Computed values

rubidium dibromoiodate (space group #62); r²SCAN+rVV10 with independent particles and HSE06's gap, where absorption reaches 1 per μm (remark: by direct transitions alone, 0.03 eV above the indirect gap); optical absorption edge taken at α = 1 μm⁻¹: 3.06 eV
As1 B1 Ba3 O3 (space group #194); r²SCAN with independent particles and HSE06's gap, where absorption reaches 1 per μm (remark: by direct transitions alone, 0.33 eV above the indirect gap); optical absorption edge taken at α = 1 μm⁻¹: 2.62 eV
lithium niobium sulfide (Li<sub>3</sub>NbS<sub>4</sub>) (space group #215); r²SCAN with independent particles and HSE06's gap, where absorption reaches 1 per μm (remark: by direct transitions alone, 0.33 eV above the indirect gap); optical absorption edge taken at α = 1 μm⁻¹: 3.61 eV
CsK2Cu3As2 (space group R-3m), gap: own, wavelength: 589, thickness: 500; r²SCAN+rVV10 with independent particles and r²SCAN+rVV10's gap, where absorption reaches 1 per μm; optical absorption edge taken at α = 1 μm⁻¹: 1.26 eV